Simulation summary

Q: What does DFT (r2SCAN) give for the Sb_Si substitutional defect at the (112) symmetric [1-10]-tilt grain boundary in C11b MoSi2 (substitutional at the most compressed Si site, one solute per 0.82 nm²) (remark: not checked against measurements)?
A: The E_seg relative to a substitutional site in bulk MoSi2 (negative if bound) is 0.30 eV.